First-principles data

tetragonal ReCs2IBr5 (No. 107) by r2SCAN+rVV10 → shortest Re–Br bond length 2.53 angstrom, shortest Re–I bond length 2.72 angstrom, shortest Cs–Br bond length 3.81 angstrom
monoclinic KLi3FeC6O12 (No. 15) by r2SCAN+U → G-modulus 8.7 GPa, Young modulus 24.3 GPa, Poisson's ratio 0.39, mass per unit volume 2.24 g cm⁻³, inverse volume compressibility 38.0 GPa, universal anisotropy factor A_U 0.23
orthorhombic MgBa2Te3 (No. 62) by r2SCAN+rVV10 → mean Bader basin volume V_Bader of Ba 29.5 Å³, mean Bader basin volume V_Bader of Mg 7.3 Å³, mean Bader basin volume V_Bader of Te 52.3 Å³
orthorhombic C3H10N2O2 (No. 33) by r2SCAN+rVV10 → electron density-of-states effective mass 2.4 m₀, N_C (300 K) 9.4e+19 cm⁻³, energy separation between the two lowest conduction bands 0.00 eV, valence-band hole effective mass 6.5 m₀, m*_DOS,h 9.6 m₀, N_V (300 K) 7.4e+20 cm⁻³
YZn2Ga2 (I4/mmm) by DFT (r2SCAN) → G-modulus 44.4 GPa, Young modulus 114 GPa, Poisson's ratio 0.28, mass per unit volume 6.65 g cm⁻³, inverse volume compressibility 85.9 GPa, universal anisotropy factor A_U 0.25
orthorhombic WK3OS3Cl (No. 29) by r2SCAN+rVV10 → G-modulus 12.7 GPa, Young modulus 32.1 GPa, Poisson's ratio 0.26, mass per unit volume 3.16 g cm⁻³, inverse volume compressibility 22.4 GPa, universal anisotropy factor A_U 0.02
tetragonal Zn8Cu4Sc (No. 139) by DFT (r2SCAN) → enthalpy of formation -0.20 eV/atom
orthorhombic CuNiFe (No. 44) by DFT (r2SCAN) → ρλ along the worst axis 11.8 ×10⁻¹⁶ Ω m², current spin polarisation P 60 %
rhombohedral PtCa4O6 (No. 167) by DFT (r2SCAN) → bulk elastic modulus 120 GPa
mullite-type Mn2LaO5 by r2SCAN+U → La 5d orbital occupancy per atom 1.1, mean energy of the filled lanthanum 5d states measured from the valence band edge -3.12 eV, La 4f orbital occupancy per atom 0.2, mean energy of the filled lanthanum 4f states measured from the valence band edge -2.12 eV, Mn 3d orbital occupancy per atom 4.8, mean energy of the filled manganese 3d states measured from the valence band edge -3.50 eV
rhombohedral TcSc6O12 (No. 148) by DFT (r2SCAN) → electron eff. mass (ab plane) 8.2 m₀, electron effective mass along [001] 6.2 m₀
monoclinic Al2Au2Cu3 (No. 12) by DFT (r2SCAN) → energy width ΔE of the hyperbolic window 0.00 eV, interband ε_2 averaged over 800–2500 nm 38